Q: What does r2SCAN+U give for BaAcMnO4 (No. 107)?
A: The bare Drude plasma energy is 1.95 eV, the minimum unscreened ħω_p over polarizations is 0.42 eV, the energy of the lowest plasmon mode is 1.74 eV, the extent of the optically clear region above the plasmon energy is 3.21 eV, the solar-weighted absorptance of an optically thick sample is 78 % and the luminous transmittance of a 10 nm thick film is 89 %.

Task: estimate the DFT (r2SCAN) result for Am2Ti2O7 (No. 36).
Answer: oxygen 2p occupation number per atom 4.8 and centroid of the occupied O 2p PDOS (E_VBM = 0) -4.25 eV

Q: What does r2SCAN+rVV10 give for BaSe3 (P21212)?
A: The bulk modulus B is 31 GPa.

Task: estimate the DFT (r2SCAN) result for ZrTi2Sb (No. 63).
Answer: d ln M/d ln V 1.65 and hydrostatic bulk modulus 116 GPa

Q: What does DFT (r2SCAN) give for Ce2VCdAs2O2 (No. 115)?
A: The oxygen 2p occupation number per atom is 4.7 and the centre of gravity of the occupied O 2p states with respect to the Fermi energy is -4.87 eV.

Q: What does DFT (r2SCAN) give for TbCuS2 (P21/c)?
A: The electron effective mass me* at 21° to [10−1] is 1.1 m0 and the electron effective mass perpendicular to that direction is 0.36 m0.

Q: What does hybrid DFT (HSE06) give for YMgInSe3 (No. 63)?
A: The theoretical smallest direct gap is 2.30 eV and the theoretical SOC-corrected band gap is 2.21 eV.

Q: What does DFT (r2SCAN) give for Ba2CuGeSi2 (No. 69)?
A: The solar-weighted absorptance of an optically thick sample is 59 %, the luminous transmittance of a 10 nm thick film is 32 %, the spectral extent of optical hyperbolicity is 0.00 eV and the ⟨ε2^inter⟩ (800–2500 nm) is 15.

Q: What does r2SCAN+U give for CsVOF3 (No. 55)?
A: The me*[001] is 3.5 m0.

Q: What does DFT (r2SCAN) give for Sc2Rh4GeSi (No. 38)?
A: The germanium 4p occupation number per atom is 2.8, the centre of gravity of the occupied Ge 4p states with respect to the Fermi energy is -4.09 eV, the silicon 3p occupation number per atom is 2.7 and the centre of gravity of the occupied Si 3p states with respect to the Fermi energy is -4.21 eV.

Task: estimate the DFT (r2SCAN) result for Y4PtGa3 (No. 25).
Answer: product of resistivity and electron mean free path along the least favourable axis 65.5 ×10⁻¹⁶ Ω m²

Q: What does r2SCAN+U give for Ca2CoHfO6 (No. 14)?
A: The d ln M/d ln V is 1.83 and the hydrostatic bulk modulus is 182 GPa.

Task: estimate the DFT (r2SCAN) result for CaY5Mg4 (No. 123).
Answer: mean Bader effective charge QB of Ca 1.09 e, mean Bader effective charge QB of Y 0.63 e and mean Bader effective charge QB of Mg -1.06 e

Task: estimate the r2SCAN+rVV10 result for Ag4SbSe4 (No. 12).
Answer: V/N 22.2 Å3/atom

Task: estimate the DFT (r2SCAN) result for SrAg4In8 (I4/mmm).
Answer: density of states at the Fermi energy 0.30 per eV per atom

Task: estimate the DFT (r2SCAN) result for Rb2Zn5As4 (No. 63).
Answer: single-crystal elastic constant C11 113 GPa, single-crystal elastic constant C12 26.8 GPa, single-crystal elastic constant C13 27.2 GPa, single-crystal elastic constant C22 84.7 GPa, single-crystal elastic constant C23 19.0 GPa and single-crystal elastic constant C33 117 GPa

Task: estimate the r2SCAN+rVV10 result for C10H10CdI2N10 (No. 2).
Answer: V/N 13.1 Å3/atom

Task: estimate the DFT (r2SCAN) result for Er2Ge2O7 (P41212).
Answer: modulus of rigidity (G) 66.7 GPa, elastic modulus (E) 175 GPa, Poisson ratio 0.31, crystal density 7.00 g/cc, hydrostatic bulk modulus 156 GPa and universal anisotropy index A^U 0.55
In the lab, it shows a density of 6.99 g/cm³ (directly measured density).

Task: estimate the r2SCAN+rVV10 result for Ba2GaGeAs (Pmmn).
Answer: EFG Vzz (Ba) 2.11 ×10²¹ V/m², Ba quadrupolar asymmetry parameter ηQ 0.72, absolute value of eQV_zz/h at the barium nucleus 12.1 MHz, highest nuclear quadrupole resonance frequency of barium 6.53 MHz, EFG Vzz (Ga) 11.5 ×10²¹ V/m² and Ga quadrupolar asymmetry parameter ηQ 0.13

Task: estimate the r2SCAN+rVV10 result for C20H14ClNO4 (No. 2).
Answer: effective mass of holes in the b direction 5.1 m0 and mh at 4° to the (100) plane normal 36 m0

Task: estimate the DFT (r2SCAN) result for La2Pt4Sn3Sb (No. 115).
Answer: interband ε2 at 3 eV 10 and interband ε2 at 5 eV 7.6

Q: What does DFT (r2SCAN) give for Ca3NiCu2 (No. 62)?
A: The formation energy per atom is -0.08 eV per atom.

Task: estimate the DFT (r2SCAN) result for Rh6SnSb (No. 225).
Answer: CIELAB lightness L* 83, CIE 1976 a* coordinate 0.00, CIELAB yellow-blue coordinate b* -2 and metric chroma C*ab 2

Task: estimate the r2SCAN+rVV10 result for HgI2Br8 (No. 12).
Answer: avg. Bader vol. (Hg) 25.7 Å^3, avg. Bader vol. (I) 40.4 Å^3 and avg. Bader vol. (Br) 35.2 Å^3

Task: estimate the r2SCAN+rVV10 result for Sr2CuO2I2 (No. 139).
Answer: bulk modulus B 37 GPa

Q: What does DFT (r2SCAN) give for Ti3Zn2In2 (No. 65)?
A: The V/N is 17.3 Å3/atom.

Q: What does DFT (r2SCAN) give for La3NiGa (No. 12)?
A: The PDOS(EF) of lanthanum 5d orbitals per eV per atom of La is 0.98, the PDOS(EF) of lanthanum 4f orbitals per eV per atom of La is 0.12, the PDOS(EF) of nickel 3d orbitals per eV per atom of Ni is 0.36, the PDOS(EF) of gallium 4s orbitals per eV per atom of Ga is 0.022 and the PDOS(EF) of gallium 4p orbitals per eV per atom of Ga is 0.26.

Q: What does DFT (r2SCAN) give for LaY2Mg3Ir3 (No. 38)?
A: The Fermi-level density of states g(EF) in the presence of SOC is 0.53 per eV per atom and the cohesive energy Ec including the spin-orbit interaction is 4.69 eV per atom.

Q: What does DFT (r2SCAN) give for Ta2NiGe (P-1)?
A: The V/N is 15.2 Å3/atom.

Q: What does r2SCAN+rVV10 give for Cs2AcUS4 (P2/m)?
A: The uranium 5f occupation number per atom is 3.2, the centroid of the occupied U 5f PDOS (E_VBM = 0) is -0.37 eV, the sulfur 3p occupation number per atom is 4.8 and the centroid of the occupied S 3p PDOS (E_VBM = 0) is -3.57 eV.

Task: estimate the DFT (r2SCAN) result for AgCdGaF6 (No. 163).
Answer: effective mass of electrons in the (001) plane 0.48 m0 and me*[001] 0.54 m0

Task: estimate the r2SCAN+rVV10 result for In2Te5(II).
Answer: single-crystal elastic constant C44 10.6 GPa, single-crystal elastic constant C55 9.5 GPa, single-crystal elastic constant C66 12.8 GPa, single-crystal elastic constant C15 1.2 GPa, single-crystal elastic constant C25 -0.2 GPa and single-crystal elastic constant C35 0.0 GPa